DFT (r2SCAN) gives AlCaIrSi2 (I-4m2, tetragonal) a ratio of absorption cross-section to particle volume for a small sphere suspended in water at wavelengths of 400 to 700 nm of 15 μm²/μm³ and a ratio of absorption cross-section to particle volume for a small sphere suspended in water at wavelengths of 700 to 1350 nm of 5.8 μm²/μm³.
DFT (r2SCAN) predicts that the Mössbauer signal from 193Ir nuclei in Ga5IrY (P4/mmm, tetragonal) has a δ_IS (Ir, rel. to Ir metal) of -0.03 mm/s.
r²SCAN with spin–orbit coupling predicts that Ti3O5(SO3) (P1) has a magnitude of the valence-band spin splitting of 3 meV and a magnitude of the conduction-band spin splitting of 0.00 meV.
DFT (r2SCAN) gives TiMn4Al (F-43m) an atomic volume of 13.3 Å³/atom.
DFT (r2SCAN) predicts that Rh2InSi (P4/mmm) has a DOS(E_F) of 0.28 per eV per atom.
r²SCAN with spin–orbit coupling gives AlO5SrTa (C2/c, monoclinic) a magnitude of the valence-band spin splitting of 0.00 meV, a spin-splitting parameter α of the valence band of 0.00 eV Å, a magnitude of the conduction-band spin splitting of 0.00 meV and a coefficient α of the linear-in-k spin splitting in the conduction band of 0.00 eV Å.
r²SCAN+rVV10 predicts that ordered Mg0.5Zn0.5Te (Pmc2_1, orthorhombic) has a Mg-site V_zz of -0.21 ×10²¹ V/m², a magnesium electric field gradient (EFG) asymmetry parameter of 0.25, an abs(C_Q) for Mg of 1.01 MHz, a max. NQR freq. (Mg) of 0.300 MHz, a Zn-site V_zz of -0.41 ×10²¹ V/m² and a zinc electric field gradient (EFG) asymmetry parameter of 0.76.
r²SCAN+U predicts that ordered Sr1.5Ca0.5MnO4 (P4mm, tetragonal) has an effective mass of electrons in the (001) plane of 0.29 m_e.
r²SCAN+U predicts that K8Li3Cr4O16 (P1) has a heat of formation of -2.04 eV atom⁻¹.
DFT (r2SCAN) gives C2LaMn (Amm2, orthorhombic) a saturation magnetic polarisation J_s of 0.46 T and a spin polarisation at the Fermi level of 19 %.
DFT (r2SCAN) predicts that BNi2Rh4Sc2 (I4/mmm, tetragonal) has a NN Ni–B separation of 1.98 Å, a NN Rh–B separation of 2.06 Å and a NN Sc–Rh separation of 2.75 Å.
In experiments on Ba2O8Si2Ti (P4bm), the refractive index is 1.775 (fresnoite) and the size of the birefringence is 0.01 (fresnoite, single crystal, at 589 nm, synthetic). r²SCAN shifted to the HSE06 gap predicts that fresnoite (Ba2O8Si2Ti) has a static refractive index n(0) of 1.75, a high-frequency relative permittivity of 3.05, a real refractive index (589 nm) of 1.77, a long-wavelength birefringence of 0.054, an optical birefringence at 589 nm of 0.056 and an Abbe number (ν_d) of 52.
DFT (r2SCAN) predicts that Ba5Ga5Sn (P-6m2, hexagonal) has an atomic volume of 31.4 Å³/atom.
DFT (r2SCAN) gives In3Ti2Zn3 (Pmmm, orthorhombic) an In 5p orbital occupancy per atom of 2.7 and a DOS-weighted average of E − E_F over occupied In 5p states of -3.64 eV.
r²SCAN+rVV10 predicts that AgCm2Cl8 (C2/m, monoclinic) has an electron effective mass along b of 3.0 m_e and an electron effective mass along a direction 4° from [001] of 9.1 m_e.
r²SCAN+rVV10 predicts that C17H13CuN3O6 (C2, monoclinic) has an energy above the hull (EAH) of 274 meV/atom, an E_coh of 5.18 eV atom⁻¹ and a ρ_calc of 1.85 g/cm^3.
DFT (r2SCAN) predicts that CrIr3La2P4 (P-4m2, tetragonal) has a NN Ir–P separation of 2.36 Å, a NN Cr–P separation of 2.49 Å and a NN La–P separation of 3.14 Å.
DFT (r2SCAN) predicts that La3Rh7Sn2 (R-3m, rhombohedral) has a DOS(E_F) of 0.99 per eV per atom.
DFT (r2SCAN) predicts that MoTi2Zn (P4/mmm, tetragonal) has an average partial charge on titanium by Bader partitioning of 1.12 e, an average partial charge on molybdenum by Bader partitioning of -1.25 e and an average partial charge on zinc by Bader partitioning of -0.99 e.
r²SCAN+U gives CaO7V3 (Pnma, orthorhombic) a B/G ratio of 1.50, a longitudinal speed of sound of 5.60 km/s, a transverse acoustic velocity of 3.32 km/s, a Debye velocity of 3.68 km/s, a Debye temp. of 465 K and a minimum lattice thermal conductivity κ_min of 1.2 W/m-K.
r²SCAN+rVV10 shifted to the HSE06 gap predicts that F5HSn (C2/c, monoclinic) has an energy at which direct absorption first reaches 1 per micrometre of 6.77 eV, a theoretical absorption onset relative to the band gap of 0.23 eV, an energy at which direct absorption first reaches 10 per micrometre of 7.69 eV, an α_direct at λ = 589 nm of 0.00 per μm and an ideal solar cell efficiency for a 0.5 μm thick absorber with direct absorption only of 0.0 %.
r²SCAN+rVV10 gives La8Ir3PtTe4 (R-3m) an average partial charge on lanthanum by Bader partitioning of 1.53 e, an average partial charge on iridium by Bader partitioning of -1.85 e, an average partial charge on platinum by Bader partitioning of -1.66 e and an average partial charge on tellurium by Bader partitioning of -1.26 e.
r²SCAN+rVV10 predicts that AcLa2Rb3Te6 (C2/m, monoclinic) has a NN La–Te separation of 3.25 Å, a NN Ac–Te separation of 3.33 Å and a NN Rb–Te separation of 3.62 Å.
DFT (r2SCAN) gives Sc10Sn3Te3 (P-62m) a Sc 3d orbital occupancy per atom of 2.0, a DOS-weighted average of E − E_F over occupied Sc 3d states of -1.66 eV, a Sn 5s orbital occupancy per atom of 1.4, a DOS-weighted average of E − E_F over occupied Sn 5s states of -7.95 eV, a Sn 5p orbital occupancy per atom of 3.4 and a DOS-weighted average of E − E_F over occupied Sn 5p states of -2.49 eV.